{"compound": "RuO2 (ruthenium dioxide)", "space_group": "P42/mnm", "system": "V_Ru–He complex, He coordinated by 6 O", "method": "r²SCAN+rVV10 on rescaled r²SCAN geometries", "remark": "not checked against measurements; run without spin, though r2SCAN would give the crystal moments", "binding energy E_b between the vacancy and the He interstitial (zero-point vibrations omitted, positive if binding is favourable) [eV]": 1.51, "trapping energy of interstitial helium at the vacancy (positive if trapping is favourable, including r2SCAN zero-point energy) [eV]": 1.54}
{"compound": "IrSi", "space_group": "Pnma", "system": "He trapped at a vacancy of Ir, He next to 6 Si and 4 Ir", "method": "PBEsol on rescaled r²SCAN geometries", "remark": "not checked against measurements", "binding energy E_b between the vacancy and the He interstitial (zero-point vibrations omitted, positive if binding is favourable) [eV]": 1.81, "trapping energy of interstitial helium at the vacancy (positive if trapping is favourable, including r2SCAN zero-point energy) [eV]": 1.85}
{"compound": "W (tungsten)", "space_group": "Pm-3n", "system": "He bound to a monovacancy, lowest in energy of the symmetry-distinct W sites, He–W coordination number 14", "method": "r2SCAN", "remark": "not checked against measurements", "binding energy E_b between the vacancy and the He interstitial (zero-point vibrations omitted, positive if binding is favourable) [eV]": 3.96, "interstitial He–vacancy binding energy including zero-point energy (positive = attractive) [eV]": 3.97}
{"compound": "Co (cobalt)", "space_group": "P63/mmc", "system": "He bound to a monovacancy, ferromagnetic phase, 12 Co in the first coordination shell of He", "method": "r²SCAN on rescaled RPBE geometries", "remark": "not checked against measurements; this functional tends to overestimate metals' moments", "binding energy E_b between the vacancy and the He interstitial (zero-point vibrations omitted, positive if binding is favourable) [eV]": 2.33, "vacancy trapping energy of interstitial helium (ZPE from RPBE, positive if trapping is favorable) [eV]": 2.35}